Computed values

PBEsol+DMFT run on SnNbVS6 in P3m1 finished: largest long-lived d-shell local moment in the paramagnetic state = 0.945 μ_B, highest instantaneous on-site magnetic moment of the d electrons = 1.961 μ_B
hybrid DFT (HSE06) run on Sr2FeO3F in I4mm, neutral O vacancy (next to 1 Fe), 28-atom cell finished: average outward displacement of the defect's nearest neighbors = 0.064 Å, displacement d_max of the most displaced host atom = 0.123 Å